We ran r2SCAN+SOC on Sc$_2$PdPtZn (space group Cm, no. 8) (remark: doubtful: it includes the strain energy of another functional's geometry) and found that its excess enthalpy over a mechanical mixture of Immm Sc$_2$Pd$_2$Zn and Immm Sc$_2$Pt$_2$Zn is -9.19 meV/atom.